Computed values

r²SCAN+U shifted to the HSE06 gap gives Fe$_2$F$_5$·2H$_2$O [C2/c] a calculated E$_{onset}$ − E$_g$ of 0.02 eV, a direct absorption edge (α = 10 μm⁻¹) of 1.53 eV, an absorption coefficient at 589 nm from direct transitions of 0.00 per μm and an ideal solar cell efficiency η (thickness L = 0.5 μm, direct absorption) of 9.7 %.
r²SCAN+rVV10 shifted to the HSE06 gap gives hexagonal Na$_3$Sb a calculated E$_{onset}$ − E$_g$ of 0.08 eV, a direct absorption edge (α = 10 μm⁻¹) of 2.22 eV, an absorption coefficient at 589 nm from direct transitions of 6.8 per μm and an ideal solar cell efficiency η (thickness L = 0.5 μm, direct absorption) of 29.1 %.
r²SCAN shifted to the HSE06 gap gives CsRbRu$_2$O$_8$ [C2/m] a calculated E$_{onset}$ − E$_g$ of 0.00 eV, a direct absorption edge (α = 10 μm⁻¹) of 1.58 eV, an absorption coefficient at 589 nm from direct transitions of 3.8 per μm and an ideal solar cell efficiency η (thickness L = 0.5 μm, direct absorption) of 22.3 %.
r²SCAN+U shifted to the HSE06 gap gives Mn$_3$OF$_5$ [C2/m] a calculated E$_{onset}$ − E$_g$ of 0.30 eV, a direct absorption edge (α = 10 μm⁻¹) of 1.83 eV and an ideal solar cell efficiency η (thickness L = 0.5 μm, direct absorption) of 21.5 %.
r²SCAN+rVV10 shifted to the HSE06 gap gives RbBrCl [I4/mmm] a calculated E$_{onset}$ − E$_g$ of 0.01 eV, a direct absorption edge (α = 10 μm⁻¹) of 3.34 eV, an absorption coefficient at 589 nm from direct transitions of 0.00 per μm and an ideal solar cell efficiency η (thickness L = 0.5 μm, direct absorption) of 2.1 %.
r²SCAN+rVV10 shifted to the HSE06 gap gives Sr$_2$CaSb$_2$ [P$\bar{3}$m1] a calculated E$_{onset}$ − E$_g$ of 0.59 eV, a direct absorption edge (α = 10 μm⁻¹) of 1.88 eV, an absorption coefficient at 589 nm from direct transitions of 20 per μm and an ideal solar cell efficiency η (thickness L = 0.5 μm, direct absorption) of 17.3 %.
r²SCAN+rVV10 shifted to the HSE06 gap gives LaPmBr5 [P21/m] (remark: 4f levels left out) a calculated E$_{onset}$ − E$_g$ of 0.17 eV, a direct absorption edge (α = 10 μm⁻¹) of 1.48 eV, an absorption coefficient at 589 nm from direct transitions of 5.6 per μm and an ideal solar cell efficiency η (thickness L = 0.5 μm, direct absorption) of 25.7 %.
r²SCAN+rVV10 shifted to the HSE06 gap predicts that Ba$_2$AmS$_6$ [P4$_2$/nmc] has a calculated E$_{onset}$ − E$_g$ of 0.17 eV, a direct absorption edge (α = 10 μm⁻¹) of 1.18 eV, an absorption coefficient at 589 nm from direct transitions of 9.1 per μm and an ideal solar cell efficiency η (thickness L = 0.5 μm, direct absorption) of 23.9 %.
r²SCAN+rVV10 shifted to the HSE06 gap gives TlCdPS$_4$ [P2$_1$/m] a calculated E$_{onset}$ − E$_g$ of 0.68 eV, a direct absorption edge (α = 10 μm⁻¹) of 3.36 eV, an absorption coefficient at 589 nm from direct transitions of 0.00 per μm and an ideal solar cell efficiency η (thickness L = 0.5 μm, direct absorption) of 6.1 %.
r²SCAN shifted to the HSE06 gap predicts that Ca$_3$CrN$_3$ [Cmcm] has a calculated E$_{onset}$ − E$_g$ of 0.07 eV, a direct absorption edge (α = 10 μm⁻¹) of 2.08 eV, an absorption coefficient at 589 nm from direct transitions of 11 per μm and an ideal solar cell efficiency η (thickness L = 0.5 μm, direct absorption) of 27.1 %.
r²SCAN shifted to the HSE06 gap gives Ba$_3$(BO$_3$)As [P6$_3$/mmc] a calculated E$_{onset}$ − E$_g$ of 0.33 eV, a direct absorption edge (α = 10 μm⁻¹) of 2.95 eV, an absorption coefficient at 589 nm from direct transitions of 0.00 per μm and an ideal solar cell efficiency η (thickness L = 0.5 μm, direct absorption) of 9.9 %.
r²SCAN+U+rVV10 shifted to the HSE06 gap gives CsGe$_2$VBr$_8$ [P$\bar{3}$] a calculated E$_{onset}$ − E$_g$ of 0.02 eV, a direct absorption edge (α = 10 μm⁻¹) of 4.20 eV, an absorption coefficient at 589 nm from direct transitions of 0.00 per μm and an ideal solar cell efficiency η (thickness L = 0.5 μm, direct absorption) of 14.7 %.
r²SCAN+U shifted to the HSE06 gap gives SrBiMnFeO$_6$ [R3] a calculated E$_{onset}$ − E$_g$ of 0.24 eV, a direct absorption edge (α = 10 μm⁻¹) of 3.06 eV, an absorption coefficient at 589 nm from direct transitions of 0.00 per μm and an ideal solar cell efficiency η (thickness L = 0.5 μm, direct absorption) of 7.9 %.
r²SCAN+rVV10 shifted to the HSE06 gap gives CsLa$_2$Ag$_3$S$_5$ [Cmcm] a calculated E$_{onset}$ − E$_g$ of 0.10 eV, a direct absorption edge (α = 10 μm⁻¹) of 3.49 eV, an absorption coefficient at 589 nm from direct transitions of 0.00 per μm and an ideal solar cell efficiency η (thickness L = 0.5 μm, direct absorption) of 6.9 %.
r²SCAN shifted to the HSE06 gap gives Zr2Pd2GaBi [I-42d] a calculated E$_{onset}$ − E$_g$ of 0.35 eV, a direct absorption edge (α = 10 μm⁻¹) of 1.45 eV, an absorption coefficient at 589 nm from direct transitions of 45 per μm and an ideal solar cell efficiency η (thickness L = 0.5 μm, direct absorption) of 16.5 %.
r²SCAN shifted to the HSE06 gap+SOC predicts that BiCuMo2O8 [P1] has a calculated E$_{onset}$ − E$_g$ of 0.13 eV, a direct absorption edge (α = 10 μm⁻¹) of 2.05 eV, an absorption coefficient at 589 nm from direct transitions of 13 per μm and an ideal solar cell efficiency η (thickness L = 0.5 μm, direct absorption) of 24.4 %.
r²SCAN shifted to the HSE06 gap gives InS [I4/mmm] a calculated E$_{onset}$ − E$_g$ of 1.05 eV, a direct absorption edge (α = 10 μm⁻¹) of 2.39 eV, an absorption coefficient at 589 nm from direct transitions of 5.1 per μm and an ideal solar cell efficiency η (thickness L = 0.5 μm, direct absorption) of 6.8 %.
r²SCAN+rVV10 shifted to the HSE06 gap predicts that Sr8Ge3N4 [Cc] has a calculated E$_{onset}$ − E$_g$ of 0.28 eV, a direct absorption edge (α = 10 μm⁻¹) of 1.79 eV, an absorption coefficient at 589 nm from direct transitions of 37 per μm and an ideal solar cell efficiency η (thickness L = 0.5 μm, direct absorption) of 22.4 %.
r²SCAN+U shifted to the HSE06 gap predicts that Li$_4$CrReO$_6$ [C2] has a calculated E$_{onset}$ − E$_g$ of 0.08 eV, a direct absorption edge (α = 10 μm⁻¹) of 1.89 eV, an absorption coefficient at 589 nm from direct transitions of 2.7 per μm and an ideal solar cell efficiency η (thickness L = 0.5 μm, direct absorption) of 16.7 %.
r²SCAN shifted to the HSE06 gap+SOC predicts that Li$_8$N$_2$Po [I4$_1$md] has a calculated E$_{onset}$ − E$_g$ of 0.05 eV, a direct absorption edge (α = 10 μm⁻¹) of 3.35 eV, an absorption coefficient at 589 nm from direct transitions of 0.00 per μm and an ideal solar cell efficiency η (thickness L = 0.5 μm, direct absorption) of 10.4 %.
r²SCAN+rVV10 shifted to the HSE06 gap predicts that Sc$_2$CBr$_2$ [P$\bar{3}$m1] has a calculated E$_{onset}$ − E$_g$ of 0.53 eV, a direct absorption edge (α = 10 μm⁻¹) of 2.04 eV, an absorption coefficient at 589 nm from direct transitions of 20 per μm and an ideal solar cell efficiency η (thickness L = 0.5 μm, direct absorption) of 15.4 %.
r²SCAN shifted to the HSE06 gap gives AcCuZr$_2$N$_4$ [Cmcm] a calculated E$_{onset}$ − E$_g$ of 0.08 eV, a direct absorption edge (α = 10 μm⁻¹) of 1.62 eV, an absorption coefficient at 589 nm from direct transitions of 7.4 per μm and an ideal solar cell efficiency η (thickness L = 0.5 μm, direct absorption) of 25.0 %.
r²SCAN+rVV10 shifted to the HSE06 gap predicts that Rb$_2$PbSeS [P2$_1$/m] has a calculated E$_{onset}$ − E$_g$ of 0.28 eV, a direct absorption edge (α = 10 μm⁻¹) of 2.66 eV, an absorption coefficient at 589 nm from direct transitions of 4.5 per μm and an ideal solar cell efficiency η (thickness L = 0.5 μm, direct absorption) of 18.2 %.
r²SCAN+rVV10 shifted to the HSE06 gap gives C$_{24}$H$_{32}$N$_6$O$_2$S$_4$ [P$\bar{1}$] a calculated E$_{onset}$ − E$_g$ of 0.01 eV, a direct absorption edge (α = 10 μm⁻¹) of 2.73 eV, an absorption coefficient at 589 nm from direct transitions of 0.00 per μm and an ideal solar cell efficiency η (thickness L = 0.5 μm, direct absorption) of 7.8 %.
r²SCAN+rVV10 shifted to the HSE06 gap predicts that HgAtF [P$\bar{1}$] has a calculated E$_{onset}$ − E$_g$ of 0.25 eV, a direct absorption edge (α = 10 μm⁻¹) of 2.54 eV, an absorption coefficient at 589 nm from direct transitions of 6.1 per μm and an ideal solar cell efficiency η (thickness L = 0.5 μm, direct absorption) of 26.7 %.
r²SCAN+rVV10 shifted to the HSE06 gap predicts that Rb2Hg2UBr6 [C2/m] has a calculated E$_{onset}$ − E$_g$ of 0.62 eV, a direct absorption edge (α = 10 μm⁻¹) of 3.24 eV, an absorption coefficient at 589 nm from direct transitions of 0.00 per μm and an ideal solar cell efficiency η (thickness L = 0.5 μm, direct absorption) of 4.9 %.
r²SCAN+rVV10 shifted to the HSE06 gap predicts that RbTlGeSeS$_2$ [C2/m] has a calculated E$_{onset}$ − E$_g$ of 0.46 eV, a direct absorption edge (α = 10 μm⁻¹) of 2.90 eV, an absorption coefficient at 589 nm from direct transitions of 0.00 per μm and an ideal solar cell efficiency η (thickness L = 0.5 μm, direct absorption) of 6.7 %.
r²SCAN+rVV10 shifted to the HSE06 gap gives K$_2$MnPo$_2$ [Ibam] a calculated E$_{onset}$ − E$_g$ of 0.13 eV, a direct absorption edge (α = 10 μm⁻¹) of 2.96 eV, an absorption coefficient at 589 nm from direct transitions of 0.00 per μm and an ideal solar cell efficiency η (thickness L = 0.5 μm, direct absorption) of 12.1 %.
r²SCAN+rVV10 shifted to the HSE06 gap predicts that Tl3Ho3US8 [R-3m] (remark: 4f levels left out) has a calculated E$_{onset}$ − E$_g$ of 0.23 eV, a direct absorption edge (α = 10 μm⁻¹) of 4.34 eV, an absorption coefficient at 589 nm from direct transitions of 0.00 per μm and an ideal solar cell efficiency η (thickness L = 0.5 μm, direct absorption) of 7.1 %.
r²SCAN shifted to the HSE06 gap gives Ba$_2$IrO$_5$ [Pnma] a calculated E$_{onset}$ − E$_g$ of 0.19 eV, a direct absorption edge (α = 10 μm⁻¹) of 2.33 eV, an absorption coefficient at 589 nm from direct transitions of 0.33 per μm and an ideal solar cell efficiency η (thickness L = 0.5 μm, direct absorption) of 17.7 %.
r²SCAN+U shifted to the HSE06 gap predicts that BaCr$_2$PaO$_8$ [P$\bar{1}$] has a calculated E$_{onset}$ − E$_g$ of 0.06 eV, a direct absorption edge (α = 10 μm⁻¹) of 2.38 eV, an absorption coefficient at 589 nm from direct transitions of 0.00 per μm and an ideal solar cell efficiency η (thickness L = 0.5 μm, direct absorption) of 14.4 %.
r²SCAN+rVV10 shifted to the HSE06 gap predicts that C$_{15}$H$_{14}$F$_2$N$_2$Si [P$\bar{1}$] has a calculated E$_{onset}$ − E$_g$ of 0.04 eV, a direct absorption edge (α = 10 μm⁻¹) of 2.89 eV, an absorption coefficient at 589 nm from direct transitions of 0.00 per μm and an ideal solar cell efficiency η (thickness L = 0.5 μm, direct absorption) of 9.0 %.